{"compound": "CdZnGe2Sb4", "space_group": "#82", "method": "LDA", "bulk modulus [GPa]": 53}